Computed values

compound, space group, system, method, remark, result
Cu, Fm-3m, "randomly placed Pd atoms on Cu sites, 5.8 per 100 lattice sites", PBEsol, -, mass per unit volume 9.53 g/cm^3; relative volume difference from the pristine crystal with the same number of sites (uncertain by 0.5 percentage points or more) 2.1 %
cubic Ir, "Fm-3m, cubic", "Ta randomly substituted for Ir, 2.9 per 100 lattice sites", PBEsol, -, mass per unit volume 22.5 g/cm^3; relative volume difference from the pristine crystal with the same number of sites (uncertain by 0.5 percentage points or more) 0.5 %
"solid Mn(C10H27Si3)(C9H21Si2) (C10H27Si3 has SMILES C[Si](C)(C)[C-]([Si](C)(C)C)[Si](C)(C)C, C9H21Si2 has SMILES C[Si](C)(C)C=C[CH-][Si](C)(C)C)", -, "molecular crystal, space group P-1, 2 formula units per primitive cell", rev-vdW-DF2, -, volumetric mass density 1.122 g/cm^3; lowest Γ-point optical phonon wavenumber 28 cm⁻¹
Mo, Im-3m, "randomly placed Hf atoms on Mo sites, 3.0 per 100 lattice sites", PBEsol, -, mass per unit volume 10.7 g/cm^3; relative volume difference from the pristine crystal with the same number of sites (uncertain by 0.5 percentage points or more) 0.8 %
NiSi2, Fm-3m, "randomly placed F atoms on Si sites, 2.9 per 100 lattice sites, or 4% of the Si sites", PBEsol, many defects may have changed form on relaxing; not fully relaxed, mass per unit volume 4.83 g/cm^3; relative volume difference from the pristine crystal with the same number of sites (uncertain by 0.5 percentage points or more) 0.1 %